## zinc-blende gallium arsenide, N-on-As substitution complexed with a S-on-As substitution (NAs–SAs), charge 0, spin 1/2, about Cs symmetry, nucleus: Ga with 1 N at 2.08 Å, 2 As at 2.55 Å and 1 S at 2.72 Å, with the most spin
hybrid DFT (HSE06) results
remark: this charge is never the stable one; probably depends on the cell's size
integrated spin magnetization in the atom's Voronoi volume: 0.228 electrons
spin-up minus spin-down s occupation in the atom's PAW sphere: 0.154 electrons
p contribution to the site's PAW-sphere spin magnetisation: 0.040 electrons
Nd↑ − Nd↓ in the atom's PAW sphere: 0.008 electrons

## hafnia [Pca2₁], Si-on-Hf substitution complexed with an O-site vacancy (SiHf–VO), charge -1, spin 1/2, on the O site with 3 Hf at a mean 2.10 Å, about C1 symmetry, nucleus: Si with 2 O at 1.74 to 1.75 Å, part of the defect and with the most spin
r²SCAN on HSE06 geometries results
remark: the electron may be partly the host's own
integrated spin magnetization in the atom's Voronoi volume: 0.491 electrons

## beta-silicon nitride, C-on-Si substitution complexed with a Ti-on-Si substitution (CSi–TiSi), charge +1, spin 1/2, about C1 symmetry, nucleus: Ti with 4 N at 1.85 to 1.97 Å, part of the defect, 3.33 Å from the atom with the most spin
r²SCAN on HSE06 geometries results
integrated spin magnetization in the atom's Voronoi volume: -0.002 electrons

## 4H-silicon carbide, Cl-on-C substitution complexed with a Ti-on-Si substitution (ClC–TiSi), 4H polytype, charge +1, spin 1, on the quasi-cubic site of C and the quasi-cubic site of Si, about Cs symmetry, nucleus: C with 4 Si at 1.87 to 1.89 Å, 5.98 Å from the atom with the most spin
r²SCAN on HSE06 geometries results
remark: the ground state is unsure
integrated spin magnetization in the atom's Voronoi volume: 0.027 electrons

## diamond cubic Si [Fd-3m], Au on Si's site next to S on Si's site, charge 0, spin 1/2, about Cs symmetry, nucleus: Si with 3 Si at 2.32 to 2.34 Å and 1 Au at 2.35 Å, 2.35 Å from the atom with the most spin
r²SCAN on HSE06 geometries results
integrated spin magnetization in the atom's Voronoi volume: 0.007 electrons

## monoclinic ZrO2 [P21/c], Cl on O's site next to N on O's site, charge -1, spin 1/2, on the O site with 4 Zr at a mean 2.21 Å and the O site with 3 Zr at a mean 2.09 Å, about C1 symmetry, nucleus: Zr with 7 O at 2.04 to 2.31 Å, 3.27 Å from the atom with the most spin
hybrid DFT (HSE06) results
integrated spin magnetization in the atom's Voronoi volume: 0.020 electrons
spin-up minus spin-down s occupation in the atom's PAW sphere: 0.001 electrons
Nd↑ − Nd↓ in the atom's PAW sphere: 0.014 electrons

## zinc-blende gallium phosphide, Hf-on-Ga substitution (HfGa), charge 0, spin 1/2, about D2 symmetry, nucleus: P with 4 Ga at 2.35 to 2.36 Å, 5.99 Å from the atom with the most spin, mean of 4 alike
PBEsol on HSE06 geometries results
integrated spin magnetization in the atom's Voronoi volume: 0.008 electrons